Crystal; Case; Theory; Remark; Result
CH3O adsorbed on the Rh(111) surface precovered with 11.9 × 10^14 F atoms/cm²; 1.01 nm² cell; RPBE//rev-vdW-DF2; the same calculation in rev-vdW-DF2 missed its lab check on clean surfaces; "E_form (ref. CH4(g), H2O(g), H2(g)) 2.04 eV; E_ads − E_ads(clean surface), positive if weaker 0.37 eV"
IrOCp adsorbed on Ir(100); -; optB88-vdW//rev-vdW-DF2; "the same calculation in rev-vdW-DF2 missed its lab check; an adsorbate's ring lies on the surface, and has nearly left its metal; some starts fell apart, so it may be short-lived"; formation energy relative to Ir(s), CH4(g), H2O(g) and H2(g) 4.48 eV
interstitial O in amorphous In-Zn oxide (In:Zn = 5:1); at a site where it rests at charge 0 as a peroxide ion, with O bonded to In at 2.26 Å, In at 2.33 Å, and O bonded to Zn at 2.06 Å, In at 2.29 Å, In at 2.36 Å, Fermi level at the conduction band minimum, against ½O2; DD-PBE0; "a learned potential made the glass; not checked against measurements, and a related check on crystals missed; one site in one model; includes a lasting rearrangement of the glass"; defect formation energy, q = -2 -1.19 eV
C_i near the a-Al2O3/a-InGaZn4O7 interface; 2.0 Å into the amorphous Al2O3 from interface 2, bonded to 1 Al + 2 O at charge +2, bonded to 2 Al + 1 O at charge 0, Fermi level at the VBM of amorphous InGaZn4O7, against graphite; HSE06 hybrid DFT; "one site in one model; not converged with the cell's size; not checked against measurements"; formation energy (q = +1) 2.85 eV